YRuGa (P-6m2, hexagonal), neutral V(Ga) center, 36-atom supercell, referenced to the pure elements by HSE06 hybrid DFT (remark: doubtful: it includes the strain energy of another functional's geometry) -> ΔE_f 1.88 eV
Rb2Na2ThO4 (C2/m, monoclinic), neutral V(O) center (3-fold site), 27-atom supercell, referenced to the pure elements by r2SCAN+D3(BJ) -> ΔE_f 6.06 eV
Sc8Ge3BiTe4 (R-3m, rhombohedral), neutral V(Te) center (site 2 of 2), 32-atom supercell, referenced to the pure elements by DFT (PBEsol) -> ΔE_f 3.72 eV
Rb2NaAsF6 (Fm-3m), neutral Na-on-Rb antisite, 40-atom cell, from the pure elements by MS1 (remark: doubtful: it includes the strain energy of another functional's geometry) -> ΔE_f 0.69 eV
TiV7 (R-3m, rhombohedral), neutral v(V) center (next to 1 Ti and 13 V), 32-atom simulation cell, Ti-rich chemical potentials by DFT (PBEsol) -> ΔE_f 2.18 eV
Ca2Rh4Sn3Sb (P-4m2, tetragonal), neutral V(Rh) center (site 3 of 3), 30-atom supercell, referenced to the pure elements by HSE06 hybrid DFT (remark: doubtful: it includes the strain energy of another functional's geometry) -> ΔE_f 1.43 eV
Ir2Ga (P2/m), neutral Ir vacancy (next to 2 Ga and 10 Ir), 24-atom cell, Ga-rich by SOGGA (remark: doubtful: it includes the strain energy of another functional's geometry) -> ΔE_f 1.83 eV
Pb7S5Se2 (I4/mmm, tetragonal), neutral V(S) center (site 3 of 3), 28-atom supercell, referenced to the pure elements by PET-MAD-S 1.6 (machine-learned potential) -> ΔE_f 2.64 eV